hexagonal Cr4InGeC2 (space group P-6m2, no. 187)
functional: r2SCAN
absorption of a small sphere in water (400 to 700 nm): 12 μm²/μm³
absorption of a small sphere in water (700 to 1350 nm): 4.2 μm²/μm³

tetragonal Cr2RhPt (space group I-4m2, no. 119)
functional: r2SCAN
absorption of a small sphere in water (400 to 700 nm): 12 μm²/μm³
absorption of a small sphere in water (700 to 1350 nm): 3.5 μm²/μm³